DFT results

Task: estimate the r²SCAN result for Al1 Mn1 Ni2 (space group I4/mmm).
Answer: bulk over shear modulus 2.14

Q: What does r²SCAN+U give for MgCoMn3O8 (space group Cm)?
A: The bulk over shear modulus is 2.22, the longitudinal sound speed is 7.00 km/s, the transverse sound speed is 3.72 km/s, the mean sound speed is 4.15 km/s, the Debye temperature is 559 K and the minimum lattice thermal conductivity is 1.6 W/(m K).

Task: estimate the r²SCAN result for Cr2 Pd1 S4 (space group Fd-3m).
Answer: bulk over shear modulus 5.32

Task: estimate the r²SCAN result for Ge2 N1 Ti2 Y2 (space group I4/mmm) (remark: metallic, and in good metals electrons carry most of the heat).
Answer: bulk over shear modulus 1.53, transverse sound speed 3.58 km/s, mean sound speed 3.97 km/s, Debye temperature 449 K and minimum lattice thermal conductivity 1.1 W/(m K)